Computed values

Crystal  Case  Theory  Remark  Reactive chemisorption energy, gas-phase reference (negative = exothermic) [eV]
SiI<sub>4</sub>/Ge(100) adsorption system, bare p(2×2) substrate with buckled dimers  coverage 0.78 per nm², reacted: split into SiI2 (on Ge) and 2 × I (on Ge), 2 I-Si bonds opened  r2SCAN+rVV10  this method missed its lab check; other products may be lower  -2.93
MeSO3H adsorbed on amorphous Al2O3 with 7.2 OH per nm²  coverage 0.90 per nm², reacted: split into CH3SO3 (on Al) and H (on O), 1 O-H bond opened  HSE06-D3//r2SCAN+rVV10  not checked against measurements; one small patch, and a learned potential made the glass; the surface is metastable, as it has a lower form; other products may be lower  -2.28